Calculated properties

With DFT-r2SCAN, we obtain for rhombohedral La$_{6}$RhO$_{12}$ (R$\bar{3}$) a valence-band hole effective mass within the ab plane of 4.8 mₑ and a hole effective mass along [001] of 6.5 mₑ. Calculations on triclinic C$_{12}$H$_{12}$N$_{6}$O$_{4}$ (P$\bar{1}$) with r2SCAN+rVV10 yield a hole effective mass m$_{h}$* at 9° from [010] of 5.5 mₑ, a hole effective mass m$_{h}$* at 9° from the (100) normal of 27 mₑ and a hole effective mass at 8° from the c axis of 42 mₑ. With r2SCAN+rVV10, we obtain for Sr2SiTe2S2 (P21/m) a hole effective mass along the b axis of 0.31 mₑ, a hole effective mass along [001] of 0.85 mₑ and a m$_{h}$* normal to the bc plane of 1.0 mₑ. Calculations on Ba2AgTeO6 (I4/m) with DFT-r2SCAN yield a valence-band hole effective mass within the ab plane of 2.5 mₑ and a hole effective mass along [001] of 9.3 mₑ. Calculations on monoclinic K$_{3}$Ra$_{2}$AmO$_{6}$ (C2/m) with DFT-r2SCAN yield a hole band mass in a direction inclined at 2° to [100] of 4.5 mₑ, a hole effective mass along the b axis of 7.6 mₑ and an effective mass of holes at 2° to the ab-plane normal of 12 mₑ. With DFT-r2SCAN, we obtain for tetragonal Na$_{2}$CaThF$_{8}$ (I$\bar{4}$m2) a valence-band hole effective mass within the ab plane of 4.8 mₑ and a hole effective mass along [001] of 2.9 mₑ. With DFT-r2SCAN, we obtain for rhombohedral Gd$_{6}$MoO$_{12}$ (R$\bar{3}$) a valence-band hole effective mass within the ab plane of 4.6 mₑ and a hole effective mass along [001] of 11 mₑ. With r2SCAN+rVV10, we obtain for monoclinic PdSnSe$_{4}$ (C2/m) a hole band mass in a direction inclined at 4° to [100] of 0.16 mₑ, an effective mass of holes at 4° to the ab-plane normal of 0.63 mₑ and a hole effective mass along the b axis of 0.68 mₑ. Calculations on tetragonal MnAlSi (I4mm) with DFT-r2SCAN yield a valence-band hole effective mass within the ab plane of 0.87 mₑ. Calculations on monoclinic Cs$_{2}$PbZn$_{2}$S$_{4}$ (C2/m) with r2SCAN+rVV10 yield a hole effective mass along the b axis of 0.77 mₑ, a hole effective mass m$_{h}$* at 12° to the [10$\bar{1}$] axis of 1.5 mₑ and a hole effective mass m$_{h}$* at 26° to the [101] axis of 2.8 mₑ. Calculations on La2GeTaN5 (Cmc21) with DFT-r2SCAN yield a hole effective mass along the b axis of 0.84 mₑ, a hole effective mass along [100] of 2.6 mₑ and a hole effective mass along [001] of 2.6 mₑ. Calculations on CaZrO3 (I4/mcm) with DFT-r2SCAN yield a valence-band hole effective mass within the ab plane of 0.90 mₑ. With r2SCAN+rVV10, we obtain for orthorhombic CsBeVSe$_{3}$ (Cmcm) a hole effective mass along [100] of 0.41 mₑ, a hole effective mass along [001] of 2.0 mₑ and a hole effective mass along the b axis of 16 mₑ. With r2SCAN+rVV10, we obtain for orthorhombic TcI$_{2}$F$_{2}$ (Immm) a hole effective mass along the b axis of 0.91 mₑ, a hole effective mass along [100] of 2.8 mₑ and a hole effective mass along [001] of 6.7 mₑ. With r2SCAN+U, we obtain for monoclinic CoSn(PO$_{4}$)$_{2}$ (P2$_{1}$/m) a hole effective mass m$_{h}$* at 8° from the (100) normal of 4.3 mₑ and a hole effective mass at 8° from the c axis of 18 mₑ. Calculations on triclinic strontium cobalt tungstate (P$\bar{1}$) with r2SCAN+U yield a hole band mass in a direction inclined at 5° to [100] of 2.6 mₑ, a hole effective mass m$_{h}$* at 32° from [010] of 9.5 mₑ and an effective mass of holes at 20° to the ab-plane normal of 18 mₑ. Calculations on orthorhombic NH$_{4}$Cu(HSeO$_{3}$)$_{2}$Cl (Pnma) with DFT-r2SCAN yield a hole effective mass along the b axis of 1.2 mₑ, a hole effective mass along [100] of 11 mₑ and a hole effective mass along [001] of 16 mₑ. With r2SCAN+rVV10, we obtain for trigonal RbAu$_{3}$Se$_{2}$ (P$\bar{3}$m1) a valence-band hole effective mass within the ab plane of 0.39 mₑ and a hole effective mass along [001] of 0.96 mₑ. With r2SCAN+rVV10, we obtain for orthorhombic Fr$_{2}$MgSe$_{2}$ (Ibam) a hole effective mass along the b axis of 1.1 mₑ, a hole effective mass along [001] of 1.5 mₑ and a hole effective mass along [100] of 2.2 mₑ. Calculations on monoclinic CsLaGeSe$_{4}$ (P2$_{1}$) with r2SCAN+rVV10 yield a hole effective mass along the b axis of 0.26 mₑ, a hole band mass in a direction inclined at 2° to [100] of 3.1 mₑ and an effective mass of holes at 2° to the ab-plane normal of 14 mₑ. With DFT-r2SCAN, we obtain for hexagonal Ca$_{3}$La$_{3}$(BO$_{3}$)$_{5}$ (P6$_{3}$mc) a valence-band hole effective mass within the ab plane of 1.6 mₑ and a hole effective mass along [001] of 2.5 mₑ. With r2SCAN+rVV10, we obtain for monoclinic K$_{2}$NaRuCl$_{6}$ (C2/m) an effective mass of holes at 11° to the ab-plane normal of 2.6 mₑ, a hole effective mass along the b axis of 3.3 mₑ and a hole band mass in a direction inclined at 11° to [100] of 5.6 mₑ. Calculations on Na3Ce2USe6 (sodium cerium uranium selenide) (C2/m) with r2SCAN+rVV10 yield a hole effective mass along [100] of 8.0 mₑ and a hole effective mass along the b axis of 9.1 mₑ. With DFT-r2SCAN, we obtain for rhombohedral SrGa$_{2}$SnO$_{6}$ (R$\bar{3}$) a valence-band hole effective mass within the ab plane of 2.8 mₑ and a hole effective mass along [001] of 26 mₑ.